Simulation summary

An atomically thin sheet of bismuth sulfide (Bi₂S₃) (+6% uniaxial strain along the shortest lattice vector) was studied in HSE06@PBE, where its computed smallest direct gap equals 1.871 eV.

An atomically thin sheet of antimony telluride (Sb₂Te₃) (under an in-plane biaxial strain of -3%) was studied in LDA, where its lowest optical phonon at the zone centre (negative if imaginary) equals 49.59 cm⁻¹.

trigonal InGa₂PAs₂ [P3m1] was studied in HSE06, where its computed smallest direct gap equals 0.603 eV.

Within LDA, rhombohedral CuBiF₄ [R3̄m] is found to have a volume of 13.4 Å³ per atom.

wurtzite magnesium telluride [P6₃mc] (under biaxial strain of -3.6% in the (0001) plane, other dimensions fixed) was studied in PBEsol, where its static dielectric constant equals 7.5. Experimentally, unstrained MgTe (β, wurtzite, P63mc) has a static permittivity of 6.1.

Cu3PS4 [Pmn21] was studied in WC (remark: doubtful: it includes the strain energy of another functional's geometry), where its formation energy equals -0.32 eV per atom.

Within SevenNet-0 (machine-learned potential), rhombohedral InGa₂N₃ [R3] (under biaxial strain of -2.4% in the (0001) plane) is found to have a volume of 12.7 Å³ per atom.

Within SevenNet-0 (machine-learned potential), C14 Laves phase NbFe₂ is found to have a volume of 13.0 Å³ per atom.

Within PBEsol, monoclinic ordered Hf₀.₅Ti₀.₅WN₂O₂ [Cm] is found to have a mean electron effective mass of 0.52 electron masses.

PbSi7C8 [P3m1] (-0.75% uniaxial strain along [0001]) was studied in GFN1-xTB (tight binding), where its energy relative to the unstrained cell equals 0.837 meV/atom and its uniaxial stress, positive in tension equals -2.953 GPa.

cubic barium titanate [Pm3̄m] (at 2 GPa) was studied in PBE, where its computed smallest direct gap equals 1.879 eV. Measurements on BaTiO3 (Pm-3m) at ambient pressure find a band gap of 3.41 eV (thermal gap from high-temperature equilibrium conductivity (above 600 C), conductivity minimum vs PO2).

Within r2SCAN, L12 AuCu₃ [Pm3̄m] ([001] axis strained uniaxially by +1%) (remark: without LO-TO splitting) is found to have a highest zone-center phonon frequency of 222 cm⁻¹.

cubic Zr₃VO₈ [Pm3̄m] (at 8 GPa) was studied in LDA, where its net magnetic moment equals 0.08 μB per atom.

Within PBE, hexagonal CdGeAs₄O₂ [P6̄m2] (remark: doubtful: it includes the strain energy of another functional's geometry) is found to have a formation energy of 0.09 eV per atom.

Within LDA, Al3InN4 [Pm-3m] (at 6 GPa) is found to have a lattice constant a of 4.191 Å, a density of 5.678 g/cm³, a mean distance to the nearest neighbour of 2.096 Å, a shortest distance from Al to its first shell of neighbours of 2.096 Å, a longest distance from Al to its first shell of neighbours of 2.096 Å and a change in volume of -2.282 %.

trigonal PtSnNb₂Se₈ [P3m1] was studied in LDA (remark: doubtful: it includes the strain energy of another functional's geometry), where its formation energy equals -0.55 eV per atom.

tetragonal RuIrGeSi [P4mm] was studied in PBE, where its formation energy equals -0.28 eV per atom.

TiMo3Se4Te4 [P3m1] (-1% biaxial strain in the (0001) plane) was studied in SCAN, where its density of states within about 0.4 eV of the Fermi level equals 0.295 states/eV per atom.

hexagonal hafnium nitride (HfN) [P6₃/mmc] was studied in revTPSS (remark: doubtful: it includes the strain energy of another functional's geometry), where its formation energy equals -1.84 eV per atom. Experiment gives HfN (Fm-3m) a formation enthalpy of -369.2 kJ/mol (298.15 K).

Within PET-OMAD-S (machine-learned potential), cubic perovskite lead hafnate is found to have a shear modulus (Hill average) of 87.43 GPa, a Young's modulus (Hill average) of 224.4 GPa, an elastic constant C11 of 342.9 GPa, an elastic constant C12 of 87.68 GPa, an elastic constant C44 of 67.61 GPa and a Poisson's ratio (Hill average) of 0.283.

Within PBEsol, cubic YHg [Pm3̄m] is found to have a density of states within about 0.2 eV of the Fermi level of 1.089 states/eV per atom, a mean Fermi velocity of 3.389 10⁵ m/s, a Drude plasma energy (mean over directions) of 4.457 eV and a resistivity times mean free path, ρλ (mean over directions) of 12.17 10⁻¹⁶ Ω m².

Within SevenNet-l3i5 (machine-learned potential), tetragonal RhPtGa₂ [P4/mmm] (remark: without LO-TO splitting) is found to have a highest zone-center phonon frequency of 200 cm⁻¹.

Within MACE-MPA-0 (machine-learned potential), ScNbO4 [P-4m2] (at 16 GPa) (remark: without LO-TO splitting) is found to have a highest zone-center phonon frequency of 687 cm⁻¹.

Within PBE, monoclinic LiCoF₄ [P2₁/c] ([010] axis strained uniaxially by -2%) is found to have a net magnetic moment of 0.00 μB per atom.